the gas-phase ligand exchange PtF6 + Ga(CH3)3 → Pt(CH3)F5 + Ga(CH3)2F
functional: ωB97X-D3(BJ)
remark: a species has a lower, rearranged form; a species is a high-lying triplet, not what would really form
entropy of reaction at 298 K and 1 bar: 45.4 J/(mol K)
ZPE contribution to the enthalpy of reaction: 0.6 kJ/mol